Calculated properties

Tl7Pb5 (Pmm2) / the Boltzmann equation for a metal (on r²SCAN's electron-phonon coupling, with PBEsol's spin-orbit correction) / r2SCAN electron mean free path at 300 K, including any spin-orbit correction: 3.2 nm / ρph(300 K) from r2SCAN with any SOC correction: 59.84 uOhm cm / electrical resistivity of a square nanowire 8 nm wide at 300 K (r2SCAN, with any SOC correction): 70.3 uOhm cm / Drude momentum relaxation time of electrons at 300 K in r2SCAN, with any spin-orbit coupling correction included: 3.0 fs / electrical resistivity anisotropy ratio (max/min): 1.08 / e-ph-limited resistivity at 300 K, minimised over current direction: 58.35 uOhm cm